formula  symmetry  theory  bulk modulus [GPa]
Nb3V7O20  P1  r2SCAN meta-GGA  206
Rb4BaCaH8  Pmna  r2SCAN meta-GGA  16
YZr2  P6/mmm  r2SCAN meta-GGA  73
SrSnBi2  P4/mmm  r²SCAN+rVV10  47
Pd3Sn2Ge  P21/c  r2SCAN meta-GGA  117
NbWO5  Pnma  r²SCAN+U  169
BaPt2In2  I4/mmm  r2SCAN meta-GGA  84
PdHf8C4Br8  P3m1  GGA-PBEsol  57